We ran r²SCAN on SrPtZn [#62] and found that its net moment is 0.0 μB per atom.
We ran r²SCAN on Ni2Si [P-62m] and found that its net moment is 0.0 μB per atom.
We ran r²SCAN on Sc2Zr5GeSe14 [#2] and found that its net moment is 0.0 μB per atom.
We ran r²SCAN on WReAl2B2 [#38] and found that its net moment is 0.0 μB per atom.
When K2PtAg3 [#194] is calculated with r²SCAN+rVV10, the net moment is 0.0 μB per atom.
When Y2ZrO5 [Pnma] is calculated with r²SCAN, the net moment is 0.0 μB per atom.
We ran rev-vdW-DF2 on Nb3Te4Se2 [#12] and found that its net moment is 0.0 μB per atom.
When La4CuSb4 [#121] is calculated with r²SCAN, the net moment is 0.0 μB per atom.
When CaZn15S16 [#156] is calculated with r²SCANh, the net moment is 0.0 μB per atom.
We ran r²SCAN+rVV10 on Cs4MgCd5Te8 [#23] and found that its net moment is 0.0 μB per atom.
When TiVRe10N6 [#156] is calculated with r²SCAN, the net moment is 0.0 μB per atom.
We ran r²SCAN+rVV10 on pyrochlore Y2Ge2O7 [Fd-3m] and found that its net moment is 0.0 μB per atom.
We ran r²SCAN on 2H-GaP and found that its net moment is 0.0 μB per atom.
When Cs6Tl2YTe4F23 [P-1] is calculated with r²SCAN+rVV10, the net moment is 0.0 μB per atom.
When RbCdF3 [#140] is calculated with r²SCAN, the net moment is 0.0 μB per atom.
We ran r²SCAN on Fe3CuAl4 [#123] and found that its net moment is 0.0 μB per atom.
We ran r²SCAN+rVV10 on Ca15GeSi16N32 [P1] and found that its net moment is 0.0 μB per atom.
When Ga2Al7 [#71] is calculated with r²SCAN, the net moment is 0.0 μB per atom.
We ran r²SCAN on Sc5AlN6 [#12] and found that its net moment is 0.0 μB per atom.
When BaW4Al2B4 [I-42m] is calculated with r²SCAN, the net moment is 0.0 μB per atom.
When Cd3Sb2O6 [P-1] is calculated with r²SCAN, the net moment is 0.0 μB per atom.
We ran r²SCAN on LaTa2Ru3 [#191] and found that its net moment is 0.0 μB per atom.
When (NO2)7Pd(NO)(PF6)8 [#6] is calculated with HSE06+D3, the net moment is 0.0 μB per atom.
When Cs4Li3TaAs4 [#121] is calculated with optB86b-vdW, the net moment is 0.0 μB per atom.